Computed values

[AM05] CsLuTe₂ (R3̄m, #166): me* = 0.39 m0
[OFR2] InAl₃PSb₃ (R3m, #160): me* = 0.10 m0